| Compound | Symmetry | System | Method | Result |
|---|---|---|---|---|
| UCuAs2 | P4/nmm, tetragonal | Ni_Cu, on 1 of 8 sublattice sites | BEEF-vdW | density of states within about 0.4 eV of the Fermi level 1.203 states/eV per atom; spin polarisation near the Fermi level 79.59 %; net spin moment of the cell 18.08 μB; largest spin moment on one atom 2.194 μB |
| Ba3Au2In7 | C2/m, monoclinic | neutral V_Ba (16-fold site), 36 atoms per supercell | GGA-PBEsol | density of states within about 0.4 eV of the Fermi level 0.494 states/eV per atom |
| ordered In0.125Ga0.875 | I4/mmm, tetragonal | - | r²SCAN-L | density of states within about 0.4 eV of the Fermi level 0.405 states/eV per atom |
| omega-phase titanium | - | Co_Ti (11-fold site), on 1 of 36 sublattice sites | r²SCAN | density of states within about 0.4 eV of the Fermi level 1.069 states/eV per atom |